With r2SCAN meta-GGA, we obtain for NaHSe (sodium hydrogen selenide) (P21/m, No. 11) an effective mass of electrons of 0.30 m₀. With r2SCAN meta-GGA, we obtain for O4V2Zr (Imma, No. 74) (remark: without LO-TO splitting) a top zone-centre optical mode of 668 cm-1. With DD-PBE0, we obtain for NaN3 (sodium azide) (C2/m, No. 12) a theoretical bandgap of 7.69 eV. With r2SCAN meta-GGA, we obtain for ordered Sr0.2Ca0.8O (C2/m, No. 12) (-1.6% biaxial strain in the (001) plane) a d_max from Ca to its first coordination shell of 2.503 angstrom and a strain component in the direction normal to (001) of 0.955 %. Calculations on Bi2Cu2O2SSe (P4mm, No. 99) with r2SCAN+rVV10 (remark: without LO-TO splitting) yield a top zone-centre optical mode of 437 cm-1. Calculations on CsNa2P2Rb3 (P3m1, No. 156) with evGW0@r2SCAN yield a theoretical bandgap of 1.05 eV. With DFT-LDA, we obtain for NbS3SeTa (P3m1, No. 156) a heat of formation of -1.12 eV/atom. With AM05, we obtain for BaGe2LaSi2 (P-3m1, No. 164) (remark: doubtful: it includes the strain energy of another functional's geometry) a heat of formation of -0.55 eV/atom. Calculations on LaPtGe3 (I4mm) (+3% uniaxial strain along [001]) with WC yield a theoretical bandgap of 0.00 eV. Calculations on NiP2Si (P-4m2, No. 115) with DFT (PBEsol) yield a B_0 of 119 GPa. With DFT-LDA, we obtain for Fe2Ni3Au (P4/mmm) (remark: doubtful: it includes the strain energy of another functional's geometry) a heat of formation of 0.07 eV/atom. With r2SCAN meta-GGA, we obtain for Ta3VW4 (Cmmm) a volume per atom of 16.2 Å^3/atom. Calculations on Pt3Si3Ti2Zr (P3m1, No. 156) (+2% biaxial strain in the (0001) plane, other dimensions held) with r2SCAN meta-GGA (remark: without LO-TO splitting) yield a top zone-centre optical mode of 323 cm-1. Calculations on MoNb2Si6 (C222, No. 21) with PET-OMAD-S (machine-learned potential) yield a volume per atom of 14.0 Å^3/atom. Calculations on BaMnPF (P4/nmm) with HSE06 hybrid DFT yield a lowest optical phonon frequency at Γ (imaginary shown as negative) of 66.29 cm-1. Calculations on Li2NbAsO6 (R-3) with DFT (PBEsol) (remark: without LO-TO splitting) yield a top zone-centre optical mode of 846 cm-1.